First-principles data

| crystal | space group | functional | result |
|---|---|---|---|
| triclinic C13H13Cl2CuN3OS | P-1, no. 2 | r2SCAN+rVV10 | mean Bader charge (N) -1.33 e; mean Bader charge (H) 0.14 e; mean Bader charge (Cu) 1.09 e; mean Bader charge (C) 0.27 e; mean Bader charge (O) -1.23 e; mean Bader charge (S) 0.04 e |
| orthorhombic InCu2Ca | Pnma, no. 62 | r2SCAN | mean Bader charge (Ca) 1.39 e; mean Bader charge (Cu) -0.60 e; mean Bader charge (In) -0.18 e |